First-principles data

crystal, case, method, remark, shortest bond from adsorbate H to surface Ti [Å]
"atomic H adsorbed on bare TiN(111), ending in Ti", coverage 1.08 per nm², vdW-DF2, -, 2.01
SiH(NMe2)3 adsorbed on bare C54-TiSi2(001), "coverage 0.64 per nm², intact", optB88-vdW, "the thin slab distorts; the surface is metastable, as it has a lower form", 2.03